{"formula": "Al(C2H5)2Cp adsorbed on Al/Ru-terminated RuAl(110)", "xc": "rev-vdW-DF2", "remark": "an adsorbate's ring lies on the surface, and has nearly left its metal", "closest Al(ads)–Ru(surf) contact [Å]": 2.48, "shortest bond from adsorbate Al to surface Al [Å]": 2.59, "closest C(ads)–Ru(surf) contact [Å]": 2.24, "length of the longest Al-C bond within the adsorbed species [Å]": 2.17, "adsorbate C–H bond length [Å]": 1.15, "longest C-C bond length in the adsorbate [Å]": 1.53}